First-principles data

8-formula-unit BaZrO3 perovskite supercell with 4 Sn substituted for Zr, one quasi-random cell, stress-free, space group P2/m, pseudocubic axes a ≤ b ≤ c
functional: DFT-LDA
remark: the same calculation in r2SCAN+rVV10 missed its lab check; its symmetry isn't settled
wavenumber of the soft transverse optical phonon polarised along a: 119 cm-1
soft-mode frequency along the b axis: 119 cm-1
soft-mode frequency along the c axis: 121 cm-1
soft-mode share of the a-axis lattice permittivity: 0.41
fraction of the b-axis ionic permittivity due to the soft mode: 0.37
relative weight of the soft mode in the phonon part of the permittivity (E ∥ c): 0.40